DFT results

Formula  Symmetry  Theory  Remark  Result
zirconyl sulphate (ZrO(SO4))  Pnma  r²SCAN shifted to the HSE06 gap  -  real part of the refractive index for E ∥ a at 589 nm 1.65; index of refraction along b at a wavelength of 589 nm 1.73; n (E ∥ c, λ = 589 nm) 1.68
Al7Cu2LaCa2  R-3m  r2SCAN  -  compression modulus 76 GPa
Np2TlCs3Se6  C2/m  r²SCAN+rVV10  -  electron effective mass m_n* (density of states) 13 m₀; effective density of states in the conduction band at 300 K 1.2e+21 cm^-3; energy separation to the next conduction band of the same spin 0.05 eV; effective mass of holes 1.5 m₀; density-of-states mass m_d* for holes 1.9 m₀; 300 K effective density of valence-band states N_V 6.7e+19 cm^-3
Ca2OsIO6  C2/m  r2SCAN  -  nearest-neighbour bond length d(Os–O) 1.86 Å; nearest-neighbour bond length d(I–O) 2.15 Å; nearest-neighbour bond length d(Ca–O) 2.32 Å
Ti5MoZn2  I4/mmm  r2SCAN  -  nearest-neighbour bond length d(Ti–Mo) 2.74 Å; d_NN(Ti–Ti) 2.74 Å; nearest-neighbour bond length d(Ti–Zn) 2.76 Å
Rh2TiZrSb2  Pm  r2SCAN  -  mean Zr Bader volume 14.5 Å³; mean Ti Bader volume 11.3 Å³; mean Rh Bader volume 21.7 Å³; mean Sb Bader volume 25.1 Å³
Al4NbTi5  P4/mmm  r2SCAN  -  mean Ti Bader volume 13.0 Å³; mean Nb Bader volume 21.8 Å³; mean Al Bader volume 19.6 Å³
In6Mg7  R-3m  r2SCAN  -  electronic DOS at the Fermi energy 0.41 per eV per atom
MnCa2Si2  C2/m  r2SCAN  -  cell volume per atom 22 Å^3/atom
GaCuRhMg  Pmmm  r2SCAN  -  main component V_zz of the EFG tensor at Cu 2.80 ×10²¹ V/m²; η_Q(Cu) 0.13; abs(C_Q) for Cu 14.9 MHz; Cu NQR frequency ν_NQR (highest line) 7.46 MHz; main component V_zz of the EFG tensor at Ga -7.21 ×10²¹ V/m²; η_Q(Ga) 0.08
La3MnSe6  Cmc21  r²SCAN+rVV10  -  magnetic polarization J 0.16 T; spin polarization P at the Fermi energy 100 %
Ta3Co8Al  P3m1  r2SCAN  -  number of electrons in occupied 5d states per Ta atom 4.2; tantalum 5d band centre (filled states only, Fermi level at zero) -2.66 eV; number of electrons in occupied 3d states per Co atom 7.8; cobalt 3d band centre (filled states only, Fermi level at zero) -2.80 eV; number of electrons in occupied 3p states per Al atom 2.6; aluminum 3p band centre (filled states only, Fermi level at zero) -4.04 eV
Sb2(SO4)3  R-3c  r2SCAN  -  number of electrons in occupied 5s states per Sb atom 1.7; occupied Sb 5s band centre relative to the VBM -6.38 eV; number of electrons in occupied 5p states per Sb atom 1.4; occupied Sb 5p band centre relative to the VBM -5.42 eV; number of electrons in occupied 3p states per S atom 1.2; occupied S 3p band centre relative to the VBM -6.93 eV
SrP15  P-1  r²SCAN+rVV10  -  C44 16.3 GPa; C55 19.9 GPa; C66 35.4 GPa; C14 -5.3 GPa; C15 -3.6 GPa; C16 12.7 GPa
Hf3SiC2  P63/mmc  r2SCAN  -  average interband ε₂ between 800 and 2500 nm 17
C2H8N8O6Sr  C2/c  r²SCAN+rVV10  -  C11 34.9 GPa; C12 28.9 GPa; C13 28.8 GPa; C22 56.4 GPa; C23 32.5 GPa; C33 90.4 GPa
RbTlWS4  P21/m  r²SCAN+rVV10  -  number of electrons in occupied 3p states per S atom 4.6; occupied S 3p band centre relative to the VBM -1.73 eV
IrCuRbBr6  C2  r²SCAN+rVV10  -  number of electrons in occupied 4p states per Rb atom 6.0; occupied Rb 4p band centre relative to the VBM -10.45 eV; number of electrons in occupied 3d states per Cu atom 9.5; occupied Cu 3d band centre relative to the VBM -2.32 eV; number of electrons in occupied 5d states per Ir atom 7.6; occupied Ir 5d band centre relative to the VBM -2.33 eV
Ga2Au2ZrLa  P-6m2  r2SCAN  -  number of electrons in occupied 5d states per La atom 2.1; lanthanum 5d band centre (filled states only, Fermi level at zero) -2.28 eV; number of electrons in occupied 4f states per La atom 0.2; lanthanum 4f band centre (filled states only, Fermi level at zero) -1.93 eV; number of electrons in occupied 4d states per Zr atom 3.1; zirconium 4d band centre (filled states only, Fermi level at zero) -2.48 eV
ZnCaSr2Ba  P4/mmm  r2SCAN  -  ρλ product along the least favorable axis 47.6 ×10⁻¹⁶ Ω m²; current spin polarisation P 69 %
Li4ScF7  F-43m  r2SCAN  -  main component V_zz of the EFG tensor at Li 0.031 ×10²¹ V/m²; η_Q(Li) 0.00; abs(C_Q) for Li 0.030 MHz; Li NQR frequency ν_NQR (highest line) 0.015 MHz; main component V_zz of the EFG tensor at Sc 0.00 ×10²¹ V/m²
Mn2NiN  P63/mmc  r2SCAN  -  C11 250 GPa; C12 84.7 GPa; C13 104 GPa; C33 303 GPa; C44 94.0 GPa
ErCl3O12  P63/m  HSE06  4f levels left out  theoretical minimum direct band gap 7.33 eV
CuNa3Se2  R-3c  r²SCAN+rVV10 shifted to the HSE06 gap  -  refractive index n (λ → ∞) 2.03; high-frequency relative permittivity 4.11; real part of the complex refractive index at 589 nm 2.13; Δn (long-wavelength limit) 0.232; birefringence (λ = 589 nm) 0.266; constringence 14